Calculated properties

| formula | symmetry | system | theory | remark | result |
|---|---|---|---|---|---|
| (2×1)-reconstructed Ge(100) surface with one OH/H pair on every dimer and all OH on the same side of the row | - | etch step (*Ge)2(*GeH)Ge(OH) + HBr(g) → (*Ge)2(*GeH)GeBr + H2O(g) (HBr replacing OH), the Ge atom with initial neighbours O 1.80 Å, Ge 2.44 Å, Ge 2.45 Å, Ge 2.52 Å, cleaving its 1.80 Å bond, 1.28 nm² slab cell | r²SCAN+rVV10 | - | product Ge-Br bond length (new bond) 2.36 angstrom |
| added Rh atom in a-Sc2O3 | - | in the +3 charge state, mean over the most stable site of each cell | r2SCAN | this method missed its lab check; a learned potential made the glass | d_NN of Rh 2.00 angstrom |
| InGaZnO4 (amorphous, quench rate = 3 K/ps) | - | O atom (neighbours Ga at 1.74 Å (which has 3 O), Zn at 1.95 Å (4 O), Zn at 2.00 Å (4 O); 3.03 Å from the defect) at an O vacancy (charge +2; the missing O was bonded to 1 In, 1 Ga and 1 Zn; nearest metals Zn at 2.2 Å, Ga at 2.5 Å, In at 2.7 Å, Ga at 3.2 Å and In at 3.4 Å), 1 eV broadening applied, energy calibrant: measured ZnO peak | r²SCAN with a full core hole | such values missed their lab check; a learned potential made the glass | O K-edge absorption onset at a cross section of 0.25 Mb 531.15 eV; O K-edge XAS centroid (528–548 eV) 538.70 eV; O K-edge XANES peak energy (peak 1 of 4) 533.0 eV; O K-edge absorption peak energy (2nd of 4 peaks) 534.9 eV; photon energy at the 3rd of 4 O K-edge absorption maxima 537.1 eV; E_peak (O K-edge XAS, peak 4 of 4) 543.2 eV |
| interfacial Hf in the Mo(110)/N-TiN(111) coincidence interface (N-terminated TiN) | - | one impurity atom per 0.98 nm², near-coincidence match of 14:13 surface cells, in-plane rotation 0.8°, misfit accommodated by straining TiN 0.2% and -2.7% | RPBE | the same calculation in r2SCAN missed its lab check; an idealized interface, with no sites tried inside the TiN; the fracture surfaces are metastable | solute-induced change in the work of separation per solute atom in the Rice-Wang model, solute on the TiN side after fracture (negative = embrittling) -2.23 eV |
| gaseous Rh(CH3C(O)O)(C2H4)2 | - | - | ωB97X-D3(BJ) | - | magnitude of the dipole moment 0.66 D |
| CoSi2(111) (bare, Si-Co-Si termination) | - | surface Co atom (bonded to 7 Si, and to Ti of the adsorbate; 0.5 Å below the adsorbate-free surface's top heavy atom) beside intact adsorbed TiI4, adsorption density 0.91 nm⁻² | PBEsol ΔSCF on r²SCAN+rVV10 geometries | its lab check passed, but had no case like this; partly dissociated, with a bond stretched by over 18%; at best metastable, as a reacted form is lower | Co 2p3/2 core-level shift with respect to the substrate line 0.26 eV |
| C2H5 adsorbed on the Mo(110) surface precovered with 10.7 × 10^14 F atoms/cm² | - | 1.12 nm² of surface per periodic cell | rev-vdW-DF2 | the layer rearranges into a higher form than its reference, and a lower one may exist; the layer has a lower arrangement that the search missed | d_min(C–Mo), adsorbate C to surface Mo 2.29 angstrom; d_min(H–Mo), adsorbate H to surface Mo 2.01 angstrom; longest C–H bond in the adsorbed species 1.16 angstrom; adsorbate C–C bond length 1.51 angstrom |
| HfO2(-111) (monoclinic, hydroxylated, 2.3 terminal OH nm⁻² + 2.3 bridging OH nm⁻²) | - | C atom (in C9H23HfN3; bonded to 2 H, N and C; one of 2 alike) of the adsorbed product of the step O-Hf(NEtMe)3* + O → O-Hf(NEtMe)2(NMeCHMe)* + OH (earlier: Hf(NEtMe)4 binds at O-H and loses NEtMe as HNEtMe), adsorption density 0.76 nm⁻² | PBEsol ΔSCF on r²SCAN+rVV10 geometries | its lab check passed, but had no case like this; the product may have lower forms | C 1s core ionization energy (relative to the vacuum level of the surface with no adsorbate, calibrated using one experimental peak) 290.36 eV |
| CuAl2 | I4/mcm | W-O pair (W on Al's site and interstitial O), θ phase structure, 96-site supercell, 3.59 Å apart, sharing 1 host neighbour, O beside 4 Al | r2SCAN | - | V_rel(pair) − ΣV_rel(isolated defects) 0.7 Å³; largest displacement among the host lattice atoms 0.41 angstrom; minimum W-Al distance 2.53 angstrom; offset Δr(W) from the lattice site 0.51 angstrom; minimum O-Al distance 1.91 angstrom |
| the gas-phase protolysis MoF5 + N2H4 → Mo(NH2NH)F4 + HF | - | - | CCSD(T)//ωB97X-D3(BJ) | the same calculation in ωB97M-V missed its lab check on transition metals' reaction enthalpies | enthalpy change of the reaction at 298 K -59.5 kJ/mol |
| W-atom interstitial in amorphous SiCN:H film material with hydrogen concentration of 39 at.% | - | cell average, taking the minimum-energy configuration from each cell | PBEsol on r²SCAN geometries | not checked against measurements; the glass is a bond-switching model; this method may prefer other sites | (2+/+) thermodynamic transition level above the valence band edge 0.52 eV |
| bare β-Ga2O3(010) | - | etch step SOCl2(g) → Cl (on 2 Ga) + SOCl (on 1 Ga and 1 O) (SOCl2 breaking its S-Cl bond), 1.37 nm² cell | HSE06-D3(BJ)//r²SCAN+rVV10 | the surface is metastable, as it has a lower form | theoretical pre-reaction bandgap of the thin slab with surface states 3.06 eV; E_HOMO (slab, before reaction, vs. vacuum) -7.21 eV; energy of the lowest unoccupied state of the initial slab, referenced to vacuum -4.16 eV; theoretical gap between the highest occupied and lowest unoccupied levels of the thin slab at the TS, including surface states 1.86 eV; theoretical electronic gap of the thin slab model with surface-bound products, counting surface states 3.11 eV |
| amorphous SiO2 surface with 4.1 OH groups per nm² | - | gain peak (mostly the O-H stretch of hydrogen-bonded OH bonded to Si; the higher in wavenumber of 2 such) in the infrared difference spectrum (after less before, reacting groups only, field normal to the surface, 20 cm-1 line width) of the step O-H* + Si(nPr)(OMe)3 → O-Si(OMe)3* + C3H8, cell covering 1.5 square nanometres | r²SCAN+rVV10 | not checked against measurements; one small patch, and a learned potential made the glass; the product may have lower forms | IR intensity increase ΔI per cell, as one line of the same peak height 100 km/mol |
| bare anatase TiO2(101) | - | Cl atom (bonded to Hf) of intact adsorbed HfCl4, coverage 0.86 per nm² | r²SCAN ΔSCF on r²SCAN+rVV10 geometries | not checked against measurements | Cl 2p3/2 core-electron binding energy shift (ΔCEBE) relative to Cl bound to Hf in an isolated HfCl4 molecule -2.69 eV; initial-state contribution to the chlorine 2p3/2 chemical shift from chlorine bonded to hafnium in HfCl4 vapour -1.39 eV; final-state component ΔE_final of the Cl 2p3/2 shift from Cl bonded to Hf in HfCl4 gas -1.30 eV |
| •N≡Ga2Al dangling bond with an added F, near the interface of Si3N4 on polar-face Al0.25Ga0.75N | - | interface 2 (Si3N4 on N-polar Al0.25Ga0.75N(000-1)), 1.1 Å into the Al0.25Ga0.75N | HSE06 | one site in one model | net spin magnetic moment in charge state +1 1 μ_B; shortest bond distance from the F atom, to a neighbouring N, charge state +1 1.436 angstrom; intrinsic atomic orbital (IAO) partial charge of F in charge state +1 -0.22 e; Hirshfeld spin population of the most spin-polarized atom, N, charge state +1 0.53 μ_B |
| BeTe | F-43m | cleavage on the (111) plane, cut between atomic planes 2.45 Å apart, with Be outermost on one side and Te on the other | r2SCAN | may depend on the slab's thickness | maximum local magnetic moment at large rigid separation 0.15 μ_B |
| tantalum hemicarbide | P-3m1 | Sc incorporated on the Ta sublattice (Sc_Ta) | r2SCAN | - | net Bader charge of scandium 1.54 e; Sc magnetic moment 0 μ_B; defect relaxation volume 2.4 Å³; minimum Sc-C distance 2.26 angstrom |
| amorphous In-Ga-Zn-O (In:Ga:Zn = 3:2:1) | - | H atom (neighbours Ga at 1.58 Å (which has 3 O), Ga at 1.79 Å (3 O); nearest O at 2.39 and 2.62 Å; H at 2.17 Å) at an O vacancy holding two H (charge 0; as two H on metals; the missing O was bonded to 2 In and 2 Ga; nearest metals Ga at 1.6 Å, Ga at 1.9 Å, In at 2.9 Å, In at 3.4 Å and In at 3.5 Å) | HSE06 on r²SCAN geometries | such values missed their lab check, which had only other elements; a learned potential made the glass; includes a lasting rearrangement of the glass | ²H QCC (C_Q) 0.109 MHz; asymmetry parameter η of the electric field gradient tensor 0.11 |
| reaction Al(Cp)* → Al* + (Cp)* on Al/Ru-terminated RuAl(110) | - | - | optB88-vdW//rev-vdW-DF2 | the same calculation in rev-vdW-DF2 missed its lab check | saddle-point energy with respect to the gaseous reactant -2.52 eV |
| gaseous TaH2(SiH2Cl)Cp2 | - | - | ωB97X-D3(BJ) | - | magnitude of the dipole moment 5.22 D |
| amorphous In-Ga oxide (In:Ga = 1:5) | - | O atom (bonded to 3 Ga at 1.83 to 1.91 Å), defect-free, quenched sample 4 | r2SCAN | such values missed their lab check; a learned potential made the glass | ¹⁷O NMR quadrupolar coupling parameter C_Q 5.06 MHz; asymmetry parameter η of the electric field gradient tensor 0.18 |
| amorphous In-Ga-Zn-O (In:Ga:Zn = 1:1:4) | - | O atom (bonded to 1 Ga and 3 Zn; 3.00 Å from the defect) at interstitial H (charge -1; as a hydroxyl; nearest metals Zn at 2.3 Å, Zn at 2.5 Å, Zn at 2.5 Å, Zn at 2.6 Å and Zn at 2.9 Å) | r2SCAN | not checked against measurements; a learned potential made the glass; metals trap two of the electrons, and in HSE06 such forms are almost never as stable as charge +1; includes a lasting rearrangement of the glass; without the cell's charged background, about 0.2 eV higher per unit of positive charge; with the core hole its sign may differ | O 1s binding energy shift in the initial-state approximation, relative to the O mean in the pristine film 0.23 eV; initial-state contribution to the O 1s binding energy shift, referenced to the same atom with no defect present -0.01 eV |
| MoSi2 deposited by thermal ALD (MoF6 pulse, then SiHCl3 pulse, then H2 pulse) on Mo/Si-terminated tetragonal MoSi2(110) | - | doses: 10 Pa for 2 s then 100 Pa for 10 s then 100 Pa for 10 s, with 5 s purges | a mean-field microkinetic model on r²SCAN+rVV10//rev-vdW-DF2 (worse than guessing on published processes) | this model missed its lab check; some by-products' volatility is assumed; saturation is unsure, as dense layers rebuild the surface; a dose's limit may be the assumed depth at some temperatures | ALD window lower temperature limit, 50–400 °C scan 250 °C; high-temperature end of the ALD window for a scan from 50 to 400 °C 400 °C |
| amorphous In-Ga-Zn-O (In:Ga:Zn = 4:1:1) | - | O atom (bonded to 4 In; 2.47 Å from the defect) at interstitial H (charge -1; as H on metal; nearest metals Ga at 1.6 Å, In at 2.8 Å, In at 3.1 Å, In at 3.3 Å and Ga at 3.3 Å) | r2SCAN | such values missed their lab check; a learned potential made the glass; usually not the lowest form at this charge | ¹⁷O NMR quadrupolar coupling parameter C_Q 3.04 MHz; asymmetry parameter η of the electric field gradient tensor 0.32 |
| Si–Si bond scission by OH⁻ in water for the silicon model cluster SiH2(SiH3)–SiH3 | - | with 6 extra explicit water molecules and 1 M etchant, via an associative route | ωB97M-V/SMD//B3LYP-D4 | this method missed its lab check | in vacuo electronic energy contribution to the free energy of activation at 25 °C -53.4 kJ/mol; ΔΔG‡_solv (continuum model, 25 °C) 49.1 kJ/mol; zero-point vibrational energy (ZPVE) contribution to the Gibbs energy of activation at 25 °C 10.6 kJ/mol; ΔH‡_thermal (25 °C, excl. ZPE) 1.5 kJ/mol; activation entropy term −TΔS‡ at 25 °C 47.6 kJ/mol |
| amorphous In-Ga-Zn-O (In:Ga:Zn = 2:3:1) | - | O atom (bonded to 1 In and 2 Ga; 3.22 Å from the defect) at an O vacancy (charge +2; the missing O was bonded to 2 In and 2 Zn; nearest metals In at 1.8 Å, Zn at 2.0 Å, Zn at 2.3 Å, In at 3.0 Å and Ga at 3.3 Å) | LAK on r²SCAN geometries | such values missed their lab check; a learned potential made the glass | ¹⁷O NMR quadrupolar coupling parameter C_Q 4.99 MHz |
| added Nb atom in a-Pd80Si20 | - | starting positions at the largest voids, after relaxation, mean over sites | RPBE on r²SCAN geometries | not checked against measurements; a learned potential made the glass | incorporation energy with respect to bulk Nb 0.02 eV |
| Zn4SeS3 | P-43m | interstitial Ar (Ar_i), ordered alloy, elemental reference states for all atomic chemical potentials | HSE06 | a lower state may be missing; not checked against measurements | formation energy ΔE_f with the Fermi level at the center of the bandgap 4.76 eV; most stable charge state with the Fermi level at midgap 0.00 e; formation energy at the VBM for charge state +2 2.72 eV; formation energy at the VBM for charge state 0 4.76 eV |
| niobium trialuminide | I4/mmm | diffusion of interstitial Cl, fastest diffusion direction, in the (001) plane, p(HCl) = p(H2) = 1 bar, assuming a dilute solution and no compound formation | r²SCAN+rVV10 + harmonic transition-state theory on rescaled r²SCAN geometries and vibrations | not checked against measurements | log₁₀ of the permeability Φ (atoms m⁻¹ s⁻¹) at 100 °C -73.2; log₁₀ of the permeability Φ (atoms m⁻¹ s⁻¹) at 400 °C -32.8; log₁₀ of the permeability Φ (atoms m⁻¹ s⁻¹) at 800 °C -14.0 |
| tungsten carbide | P-6m2 | vacancy-assisted Sn migration, replacing carbon, with a carbon-site vacancy as its partner | RPBE on r²SCAN geometries | not checked against measurements | solute–vacancy binding energy (positive = attractive) 0.43 eV |
| cuprous oxide | Pn-3m | complex of Na incorporated on the Cu sublattice and interstitial H (Na_Cu–H_i), ground-state configuration in each charge state | HSE06 | energies and stresses disagree on it; not checked against measurements | charge-state +1 relaxation volume, Fermi level pinned to the valence band edge 11.1 Å³; relaxation volume (charge state +1, electron reservoir at the CBM) 15.0 Å³ |
| amorphous In-Ga-Zn-O (In:Ga:Zn = 2:1:2) | - | O atom (neighbours Ga at 1.84 Å (which has 4 O), Zn at 2.01 Å (4 O), Zn at 2.07 Å (4 O), In at 2.21 Å (6 O)), sample 6, generated by quenching, no defect introduced, smeared by 1 eV, energy axis anchored to the peak position measured for ZnO | LAK with a full core hole on r²SCAN geometries | such values missed their lab check; a learned potential made the glass | O K-edge absorption onset at a cross section of 0.25 Mb 532.85 eV; O K-edge XAS centroid (528–548 eV) 538.49 eV; O K-edge XANES peak energy (peak 1 of 3) 535.0 eV; O K-edge absorption peak energy (2nd of 3 peaks) 537.9 eV; photon energy at the 3rd of 3 O K-edge absorption maxima 546.4 eV |